α-cristobalite SiO2(101) surface with 4.9 single silanol groups/nm², reaction O-SiHCl2* + NH3 → O-SiCl2(NH2)* + H2 (co-reactant's ligand exchange; following O-H* + SiHCl3 → O-SiHCl2* + HCl; the grafted Si is bonded to one O of the surface), lateral cell size 1.63 nm²
functional: transition-state theory on HSE06-D3(BJ)//r2SCAN+rVV10
remark: r2SCAN+rVV10 missed its lab check on barriers
log10 of the rate of crossing the barrier in s⁻¹ (from the gas at 1 Torr, per free site, 100 °C): -8.9
log10 of the rate of crossing the barrier in s⁻¹ (from the gas at 1 Torr, per free site, 200 °C): -6.9
log10 of the rate of crossing the barrier in s⁻¹ (from the gas at 1 Torr, per free site, 300 °C): -5.5
log10 of the rate of crossing the barrier in s⁻¹ (from the gas at 1 Torr, per free site, 400 °C): -4.6
log10 of the rate constant of crossing the barrier in s⁻¹ (from the adsorbed state, 100 °C): -5.9
log10 of the rate constant of crossing the barrier in s⁻¹ (from the adsorbed state, 200 °C): -2.1